{"formula": "Co1 Ni1 Si6 Ti1", "sg": "No. 156", "case": "Ga(Si) center (next to 3 Co, 1 Ni and 6 Si), 16.7% Ga doping", "xc": "DFT-r2SCAN", "electronic density of states near the Fermi level (within about 0.4 eV) [states/eV per atom]": 0.333}
{"formula": "orthorhombic SiSe2", "sg": "No. 72", "case": "Vac(Si)⁰ center, 36-site supercell", "xc": "HSE06@PBE", "calculated max. energy gap near EF [eV]": 2.166, "calculated gap between the highest occupied and lowest unoccupied levels [eV]": 2.166, "experimental value": "undoped SiSe2 (phase not stated): band gap 2.4 eV"}
{"formula": "Co1 Cu1 Ni1", "sg": "No. 44", "case": "(100) surface plane, film thickness 4.9 Å", "xc": "DFT-PBEsol", "surface energy [J/m²]": 2.46}
{"formula": "O8 Sn3 Ti1", "sg": "No. 148", "xc": "MACE-MPA-0 (machine-learned potential)", "mean atomic volume [Å^3/atom]": 11.1}